Computed values

compound & symmetry & case & theory & remark & result \\
\hline
rhombohedral Sn3NiLi7 & R3m, No. 160 & - & r²SCAN & - & crystallographic density Dx 4.24 g/cm³; energy relative to competing phases 37 meV per atom; E_coh 2.67 eV per atom; D(EF) 0.30 per eV per atom \\
tetragonal Al2SeO6 & P4_2/mnm, No. 136 & - & HSE06 & - & net spin moment 0.00 Bohr magnetons per atom \\
hexagonal AgSe(10-10) slab & P6_3mc, No. 186 & - & r²SCAN & perhaps lowered by a distortion & specific surface energy 0.28 J m⁻² \\
orthorhombic Sc7SrSe4S4 & Pmmm, No. 47 & - & r²SCAN & - & formation enthalpy -1.96 eV per atom \\
monoclinic MoIrO6(001) slab & P2_1/c, No. 14 & - & r²SCAN & - & adsorption energy of the undissociated H2 molecule with the r²SCAN meta-GGA -0.08 eV \\
rhombohedral Zr3CdSe3S4 & R-3, No. 148 & - & r2SCAN+rVV10 & - & formation enthalpy -1.49 eV per atom \\
monoclinic TiSc2O5 & P2_1/c, No. 14 & elements: metals & HSE06 & - & lowest E_f (antisite pair) 0.26 eV \\
orthorhombic VSc2O5 & Cmc2_1, No. 36 & - & r2SCAN+rVV10 & - & energy relative to competing phases 54 meV per atom; E_coh 6.86 eV per atom \\
tetragonal Cu10CoSi & I4/mmm, No. 139 & - & r²SCAN & - & K0 166 GPa \\
triclinic PbCr2Sn3O24P4 & P1, No. 1 & - & r2SCAN+rVV10 & - & crystallographic density Dx 4.05 g/cm³; energy relative to competing phases 49 meV per atom; E_coh 5.04 eV per atom \\
Ni13Pd4PtIn6N4 & Pmm2 & (001) surface & r²SCAN & - & specific surface energy 0.79 J m⁻² \\
orthorhombic Sc5Si6 & Cmmm, No. 65 & - & r²SCAN & - & shear modulus μ 69 GPa; Young's modulus E 170 GPa \\
Cs14O3Te2 & R-3m & - & r2SCAN+rVV10 & - & crystallographic density Dx 3.23 g/cm³; energy relative to competing phases 34 meV per atom; E_coh 2.26 eV per atom; D(EF) 0.10 per eV per atom \\
monoclinic Au11Cu2K3 & C2/m, No. 12 & - & r²SCAN & - & net spin moment 0.00 Bohr magnetons per atom \\
monoclinic Sn4Ga20PdO40 & C2/m, No. 12 & - & r2SCANh & - & theoretical band-gap energy 3.15 eV \\
rhombohedral AlGaAs2 & R3m, No. 160 & - & HSE06+D3 & - & V/N 22.1 Å³/atom \\